Simulation summary

| formula | symmetry | system | theory | remark | result |
|---|---|---|---|---|---|
| TiN | Fm-3m | W on Ti's site | PBEsol on r2SCAN geometries | not checked against measurements | E_sol(W), μ_W = E_bulk(W), μ_Ti = E_bulk(Ti) 3.41 eV |
| a-SiC:H with 42 at.% H (modeled as Si40C44H60) | - | one Xe atom, most favorable site in one cell, center to nearest glass atom 1.5 Å before insertion, shortest contact after insertion 2.42 Å for Xe–H | PBE0-D3(BJ) on r2SCAN+rVV10 geometries | not checked against measurements; the glass is a bond-switching model | solution energy (relative to the free gas, negative if bound) 0.86 eV |
| Ni interstitial in hydrogenated amorphous silicon nitride (a-SiN:H, 20 at.% H) | - | charge state -1, EF at midgap, averaged over the lowest-energy site of each cell | r2SCAN+rVV10 on r2SCAN geometries | not checked against measurements; the glass is a bond-switching model; the guest binds to a flaw of the glass in some cells | formation energy in the Ni-rich limit (bulk Ni reference) 1.75 eV; solution energy (atomic Ni reference) -3.10 eV |
| Al2O3 (amorphous) | - | one He atom, most favorable site in one cell, center to nearest glass atom 2.52 Å before insertion, shortest contact after insertion 2.58 Å for He–Al | r2SCAN+rVV10 | not checked against measurements; a learned potential made the glass | solution energy (relative to the free gas, negative if bound) 0.09 eV; ΔZPE of dissolution 0.04 eV |
| WC | No. 187 | Li substitutional on W | RPBE on r2SCAN geometries | not checked against measurements | E_sol(Li), μ_Li = E_bulk(Li), μ_W = E_bulk(W) 4.04 eV |
| Au interstitial in a-Pd78Cu6Si16 | - | geometry-optimized from the largest cavities, site average | DFT (r2SCAN) | not checked against measurements; a learned potential made the glass | formation energy in the Au-rich limit (bulk Au reference) 0.58 eV |
| AlTiN2 | No. 141 | Mo substitutional on Ti, alloy with an ordered atomic arrangement | PBEsol on r2SCAN geometries | not checked against measurements | E_sol(Mo), μ_Mo = E_bulk(Mo), μ_Ti = E_bulk(Ti) 2.69 eV |
| Si3N4 (amorphous) | - | one Ar atom, most favorable site in one cell, center to nearest glass atom 2.66 Å before insertion, shortest contact after insertion 2.79 Å for Ar–N | r2SCAN on r2SCAN+rVV10 geometries | not checked against measurements; a learned potential made the glass | solution energy (relative to the free gas, negative if bound) 1.29 eV |
| Na interstitial in a-Ta36Si14N50 | - | geometry-optimized from the largest cavities, site average | RPBE on r2SCAN geometries | not checked against measurements; a learned potential made the glass; the glass settled further at some sites | formation energy in the Na-rich limit (bulk Na reference) 0.14 eV |
| Si4O5N2 (amorphous) | - | one H2O molecule, most favorable site in one cell, center to nearest glass atom 2.66 Å before insertion, shortest contact after insertion 2.11 Å for H–O | rev-vdW-DF2 on r2SCAN+rVV10 geometries | not checked against measurements; a learned potential made the glass; for the intact gas, which may also react with the glass | solution energy (relative to the free gas, negative if bound) -0.56 eV |
| interstitial Zn atom in a-SiC:H with 42% H | - | charge state q = 0, lowest-energy site per supercell, averaged over supercells | r2SCAN+rVV10 on r2SCAN geometries | not checked against measurements; the glass is a bond-switching model | formation energy in the Zn-rich limit (bulk Zn reference) 1.19 eV; solution energy (atomic Zn reference) -0.50 eV |
| Ta | No. 229 | Cu interstitial | PBEsol on r2SCAN geometries | not checked against measurements | Cu defect formation energy (reference: elemental bulk Cu) 3.78 eV |